First-principles data

Q: What does r2SCAN+rVV10 give for SiH₂Cl₂ adsorbed on clean cubic TaN(100) (distorted) (undissociated, 0.65 molecules/nm²) (remark: the thin slab distorts; the surface is metastable, as it has a lower form; at best metastable, as a reacted form is lower in r2SCAN+rVV10)?
A: The shortest interfacial Cl-Ta bond, adsorbate Cl to substrate Ta is 2.56 Å, the shortest interfacial Si-N bond, adsorbate Si to substrate N is 1.75 Å, the maximum adsorption-induced Si–Cl bond length change is 0.326 Å and the maximum adsorption-induced Si–H bond length change is 0.002 Å.

Task: estimate the rev-vdW-DF2 result for SiCl4 adsorbed on bare Ta(110) (coverage 0.81 per nm², intact) (remark: at best metastable, as a reacted form is lower in r2SCAN+rVV10).
Answer: shortest interfacial Cl-Ta bond, adsorbate Cl to substrate Ta 2.95 Å

Task: estimate the r2SCAN+rVV10 result for TiCl₄(ads) on a-Ta₂O₅, OH site density 4.7 /nm² (undissociated, 0.79 molecules/nm²) (remark: distant slab atoms move, so it may depend on the cell's size; one small patch, and a learned potential made the glass; the surface is metastable, as it has a lower form).
Answer: shortest interfacial Cl-Ta bond, adsorbate Cl to substrate Ta 2.60 Å, shortest interfacial Ti-O bond, adsorbate Ti to substrate O 2.02 Å, shortest O-H···Cl hydrogen bond length, from surface H to acceptor Cl 2.27 Å and maximum adsorption-induced Ti–Cl bond length change 0.336 Å

Task: estimate the RPBE result for adsorbed Cl atom on the bare (100) surface of TaC (0.78/nm² coverage).
Answer: shortest interfacial Cl-Ta bond, adsorbate Cl to substrate Ta 2.44 Å